Simulation summary

Crystal, System, Theory, Remark, Result
a-InGaZnO4 functionalized with OH at 6.9 groups/nm², "Cl atom (in Cl4HOSi2; bonded to Si; one of 4 alike) of the adsorbed product of the step O-Si(SiCl3)Cl2* + H2O → O-Si(SiCl3)Cl(OH)* + HCl (earlier: Si2Cl6 binds at O-H and loses Cl as HCl; SiCl3 = trichlorosilyl), adsorbed at a surface density of 0.86 × 10¹⁴ per cm²", PBEsol ΔSCF on r2SCAN+rVV10 geometries, "its lab check passed, but had no case like this; one small patch, and a learned potential made the glass; the surface is metastable, as it has a lower form; the product may have lower forms", Cl 2p3/2 core-electron binding energy (CEBE) from the adsorbate-free substrate's vacuum level on a scale anchored to one measured line 205.03 eV
α-cristobalite SiO2(101) surface with 4.9 single silanol groups per nm², "C atom (in C4H11NSi; bonded to 3 H and N; one of 2 alike) of the adsorbed product of the step O-SiMe2(NMe2)* + H → O-SiMe(NMe2)(CH2)* + H2 (earlier: SiMe2(NMe2)2 binds at O-H and loses NMe2 as HNMe2), adsorbed at a surface density of 0.61 × 10¹⁴ per cm²", r2SCAN ΔSCF on r2SCAN+rVV10 geometries, "its lab check passed, but had no case like this; the product may have lower forms", C 1s core-electron binding energy (CEBE) from the adsorbate-free substrate's vacuum level on a scale anchored to one measured line 291.21 eV